Compound	Symmetry	Case	Method	Result
Fe3Ni4Ga	I4/mmm	(100) surface, 8.8 Å film	DFT (r2SCAN)	density of electronic states g(E) within roughly 0.2 eV on either side of the Fermi level 0.654 states/eV per atom; spin polarization near the Fermi level -46.67 %; largest single-site spin moment (m_max) 3.209 Bohr magnetons
CaCu₄Zn₄	-	(101) surface slab, roughly 11 angstroms thick, using the ordered phase's crystallographic axes	OFR2	density of electronic states g(E) within roughly 0.2 eV on either side of the Fermi level 0.424 states/eV per atom
Ti3Ru	Fm-3m	-	DFT (PBEsol)	density of electronic states g(E) within roughly 0.2 eV on either side of the Fermi level 1.658 states/eV per atom; Fermi velocity averaged over the Fermi surface 3.058 10⁵ m/s; spin polarization near the Fermi level -6.57 %; Hill-averaged shear modulus GH 44.14 GPa; E_Hill 120.1 GPa; elastic stiffness constant C11 209.0 GPa
rhombohedral CoAg₂Cu	R3m	(112̄0) surface, thickness t = 8.1 Å	DFT (r2SCAN)	density of electronic states g(E) within roughly 0.2 eV on either side of the Fermi level 0.410 states/eV per atom; spin polarization near the Fermi level -27.44 %; largest single-site spin moment (m_max) 2.048 Bohr magnetons
Fe4CoPt2Ni	P4mm	-	hybrid DFT (HSE06)	density of electronic states g(E) within roughly 0.2 eV on either side of the Fermi level 0.368 states/eV per atom; spin polarization near the Fermi level -44.69 %; largest single-site spin moment (m_max) 3.490 Bohr magnetons
tetragonal BaFe₂Si₂	I4/mmm	(1 0 1) surface, thickness t = 15.2 Å	DFT (LDA)	density of electronic states g(E) within roughly 0.2 eV on either side of the Fermi level 0.927 states/eV per atom; spin polarization near the Fermi level -35.05 %; largest single-site spin moment (m_max) 1.944 Bohr magnetons
tetragonal TaNiGa	I4mm	(1 1 0) surface, thickness t = 12.1 Å	DFT (LDA)	density of electronic states g(E) within roughly 0.2 eV on either side of the Fermi level 0.629 states/eV per atom
tetragonal Pd₄AuZn₅	P4/mmm	-	hybrid DFT (HSE06)	density of electronic states g(E) within roughly 0.2 eV on either side of the Fermi level 0.207 states/eV per atom